hexagonal Ti6AlSiC4 (P-6m2), +2% isotropic strain within the (0001) plane
functional: r2SCAN+D3(BJ)-ATM
remark: doubtful: the average over energy may be far from the value at the Fermi level itself, and can even change the other way
near-Fermi-level density of states (DOS, window half-width ≈ 0.4 eV): 0.299 states/eV per atom

RuIrCu4Al6 (P2/m)
functional: GGA-PBEsol
near-Fermi-level density of states (DOS, window half-width ≈ 0.4 eV): 0.365 states/eV per atom

monoclinic B2NAs (Pm), +1.5% [001]/[010] shear strain
functional: optB88-vdW
near-Fermi-level density of states (DOS, window half-width ≈ 0.4 eV): 0.113 states/eV per atom

monoclinic MoReTe4 (C2/m), +2.4% strain applied along the [010] axis
functional: optB88-vdW
near-Fermi-level density of states (DOS, window half-width ≈ 0.4 eV): 0.427 states/eV per atom

hexagonal ReNbMo2S8 (P-6m2)
functional: GGA-PBE
near-Fermi-level density of states (DOS, window half-width ≈ 0.4 eV): 0.391 states/eV per atom
DOS spin polarization near E_F: 10.73 %
largest local spin magnetic moment μ_spin: 0.402 Bohr magnetons

Sb (Cmce), at 2 GPa
functional: vdW-DF-C09
near-Fermi-level density of states (DOS, window half-width ≈ 0.4 eV): 0.327 states/eV per atom

tetragonal Sr3HfMoO7 (I4mm)
functional: GGA-PBE
near-Fermi-level density of states (DOS, window half-width ≈ 0.4 eV): 0.241 states/eV per atom
DOS spin polarization near E_F: 2.28 %

cubic ordered Zn0.5Cd0.5Ni2O4 (F-43m), non-spin-polarized
functional: PW91+U
remark: doubtful
near-Fermi-level density of states (DOS, window half-width ≈ 0.4 eV): 0.754 states/eV per atom

hexagonal WN (P63mc)
functional: DFT-LDA
near-Fermi-level density of states (DOS, window half-width ≈ 0.4 eV): 0.373 states/eV per atom

Rh5PtB6 (R32), -1% biaxial strain in the (0001) plane
functional: r²SCAN
remark: doubtful
near-Fermi-level density of states (DOS, window half-width ≈ 0.4 eV): 0.221 states/eV per atom

trigonal Ag3Bi2PS6 (P-3m1)
functional: GGA-PBEsol
remark: doubtful
near-Fermi-level density of states (DOS, window half-width ≈ 0.4 eV): 0.098 states/eV per atom

rhombohedral AuInI4 (R-3m)
functional: PBE+D3(BJ)
near-Fermi-level density of states (DOS, window half-width ≈ 0.4 eV): 0.801 states/eV per atom